Calculated properties

θ-Al2O3 (C2/m), N on O's site next to N on O's site, charge -1, spin 1/2, on the O site with 3 Al at a mean 1.79 Å and the O site with 3 Al at a mean 1.79 Å, about C2h symmetry, nucleus: O with 3 Al at 1.74 to 1.87 Å, 2.94 Å from the atom with the most spin, mean of 4 alike | PBEsol on HSE06 geometries (remark: this charge is never the stable one) | ¹⁷O isotropic hyperfine coupling constant 0.77 MHz | ¹⁷O anisotropic hfi parameter (A∥ − a)/2 -0.13 MHz | C$_{Q}$(¹⁷O) 3.68 MHz | spin-up minus spin-down electron count in the atom's Voronoi cell -0.001 electrons
baddeleyite-type HfO$_{2}$, pair made of a Sr atom occupying a Hf lattice site and an O vacancy defect (SrHf–VO), charge +1, spin 1/2, on the O site with 3 Hf at a mean 2.08 Å, about C1 symmetry, nucleus: O with 2 Hf at 2.06 to 2.21 Å and 1 Sr at 2.34 Å, with the most spin | r2SCAN on HSE06 geometries (remark: this charge is never the stable one; in a test radical the isotropic part was over 25% off the all-electron value) | ¹⁷O isotropic hyperfine coupling constant -86.7 MHz | ¹⁷O anisotropic hfi parameter (A∥ − a)/2 -96.0 MHz